Calculated properties

Calculations on Mn substituting for Mg in Ca3Mg2Ag (P4/mmm) (1 in 8) with r2SCAN+rVV10 yield a N(E) within ~0.4 eV of E<sub>F</sub> of 0.707 states/eV per atom, a spin polarisation near the Fermi level of -1.03 %, a net spin magnetic moment per cell of 4.289 μB and a maximum site-projected spin moment of 4.721 μB. Calculations on a Ca dopant on a K site (Ca<sub>K</sub>) in hexagonal KSrSb (P6<sub>3</sub>/mmc) (1 in 16) with hybrid DFT (HSE06) yield a calculated largest energy gap near the Fermi level of 0.718 eV and a calculated HOMO-LUMO gap of 0.000 eV. With r2SCAN+rVV10, we obtain for a neutral Cs vacancy in Cs2TeO2F4 (C2/m) (36-atom cell, from the pure elements) (remark: doubtful: it includes the strain energy of another functional's geometry) an E<sub>f</sub> of 6.34 eV. With DFT (r2SCAN), we obtain for a neutral Pt vacancy defect (Vac<sub>Pt</sub>) (next to 4 Mg and 8 Pt) in tetragonal MgPt<sub>6</sub>Al (P4/mmm) (32-atom cell) a mean outward displacement of first-shell atoms from the defect site of -0.037 Å and a maximum atomic displacement in the host lattice of 0.104 Å.